* underdense amorphous InGaZnO4 of density 5.24 g/cm³, O atom (bonded to 2 In, 1 Ga and 1 Zn; 3.88 Å from the defect) at interstitial H (charge -1; as H on metal; nearest metals Zn at 1.6 Å, Zn at 1.7 Å, Ga at 2.7 Å, Zn at 3.1 Å and In at 3.1 Å): HSE06 on r²SCAN geometries (remark: such values missed their lab check; a learned potential made the glass; usually not the lowest form at this charge; the sign means little, as η is near 1) ¹⁷O quadrupolar coupling constant C_Q -2.90 MHz